According to r2SCAN+rVV10, the reaction SiH3* → SiH2* + H* (decomposition of an adsorbed fragment; the group's H moves to a surface Al atom that is two bonds from its site, and its Si atom bonds to a surface As atom that is three or more bonds from its site) at two bonded surface atoms (Al-SiH3 and As-H) on (110) face of AlAs, otherwise bare (1.36 nm² cell) has a length of the new H-Al bond in the product of 1.59 Å and a length of the new Si-As bond in the product of 2.48 Å.